Simulation summary

amorphous SiO2 with a surface OH density of 4.1 nm⁻², C atom (in C2H6Si; bonded to 3 H and Si; one of 2 alike) of the adsorbed product of the step O-H* + O-SiMe2(NMe2)* → (O)2SiMe2* + HNMe2 (earlier: SiMe2(NMe2)2 binds at O-H and loses NMe2 as HNMe2), adsorbed at a surface density of 0.69 × 10¹⁴ per cm² / r2SCAN ΔSCF on r2SCAN+rVV10 geometries (remark: its lab check passed, but had no case like this; one small patch, and a learned potential made the glass; the surface is metastable, as it has a lower form; the product may have lower forms) / C 1s binding energy (referenced to the vacuum level of the adsorbate-free surface, calibrated to one measured line): 290.11 eV
otherwise clean silicon (001) surface with 2×1 periodicity and a single germanium atom immediately below the reaction site, reaction PH2* → PH* + H* (decomposition of an adsorbed fragment; the group's H moves to a surface Si atom that is two bonds from its site, and its P atom bonds to a surface Si atom that is bonded to its site) at the two atoms of one dimer (Si-PH2 and Si-H), 2.36 nm² slab cell / HSE06-D3(BJ)//r2SCAN+rVV10 (remark: not checked against measurements; a bare dimer is flat rather than buckled in some state) / reaction energy ΔE: -0.07 eV / E_rxn to the product, at the best site located: -0.61 eV